Crystal & System & Functional & Remark & net impact-induced energy change after slab relaxation, counting departed species at rest and taking the unimpacted slab plus free projectile as zero [eV] \\
\hline
initially adsorbate-free p(2×2) asymmetric-dimer Si(100) slab with Cl added at an areal density of 10.2 nm⁻² & one impact of a neutral 25 eV Ar atom, incident along the normal, on a line that passes 1.55 Å from Cl 0.7 Å below the top and 1.81 Å from Cl 1.9 Å below the top, slab at 0 K & r²SCAN & not checked against measurements; one trajectory, not a mean & 2.36 \\